Computed values

[r2SCAN on HSE06 geometries] diamond cubic Si [#227], Cᵢ–Ge(Si) center, charge +1, spin 1/2, about Cs symmetry, nucleus: Si with 1 C at 1.85 Å and 3 Si at 2.34 to 2.45 Å, 1.85 Å from the atom with the most spin (remark: sensitive to the k-mesh; rough, as it's sensitive to the k-mesh; the isotropic part lacks core polarization): A_iso(²⁹Si) = 28.2 MHz, ²⁹Si dipolar hyperfine coupling T (A∥ = a_iso + 2T) = 0.66 MHz